C$_{14}$H$_{12}$Cl$_{6}$Si$_{2}$ (space group No. 2), +1.5% (001) biaxial strain | rVV10 | energy relative to the unstrained cell 0.119 meV/atom | mean in-plane stress, positive in tension 0.276 GPa
NbAg$_{3}$Zn$_{2}$ (space group No. 123) | GGA-PBEsol | formation energy 0.03 eV/atom
ZrSPo (space group No. 62), under uniaxial strain of +1% in the [100] direction | PET-MAD-S 1.6+D3(BJ) (machine-learned potential) | volume 28.2 Å³/atom
La$_{3}$Al$_{15}$Hf$_{5}$O$_{37}$ (space group No. 9) | MACE-MPA-0 (machine-learned potential) | volume 11.3 Å³/atom
Ti$_{3}$Cu$_{5}$Al$_{2}$ (space group No. 123) | r2SCAN meta-GGA | formation energy -0.16 eV/atom
Ti$_{4}$TaC$_{5}$ (space group No. 87) | GGA-PBEsol | formation energy -0.93 eV/atom
RbTiPO5 (space group Pna21), at 5 GPa | GGA-PBEsol | longest distance from P to its first shell of neighbours 1.550 Å | change in volume -5.149 %
Li$_{3}$SeH (space group No. 221) | r2SCAN meta-GGA | formation energy -1.04 eV/atom
W$_{2}$Mo$_{2}$NbCrC$_{6}$ (space group No. 8) | HSE06 hybrid DFT | calculated band gap 0.00 eV
FeCoPt (space group No. 62), same cell size and shape as FeCoNi | HSE06 hybrid DFT | net magnetic moment 1.80 μB/atom
Sn6S5 (space group C2/m), -1.6% uniaxial strain along [001] | GGA-PBEsol | density of states within about 0.4 eV of the Fermi level 0.290 states/eV per atom | energy relative to the unstrained cell 0.629 meV/atom | uniaxial stress, positive in tension -0.535 GPa
A15 Cr3Pt (space group Pm-3n), +2.25% biaxial strain in the (111) plane | r2SCAN meta-GGA | density of states within about 0.2 eV of the Fermi level 1.456 states/eV per atom | mean in-plane stress, positive in tension 5.631 GPa